Computed values

Compound; Space group; Case; Theory; Mean electron effective mass [m_e]
tetragonal O₃SnSr; I4/mcm; uniaxial [110] strain of -3.6%; r2SCAN+D3(BJ); 0.31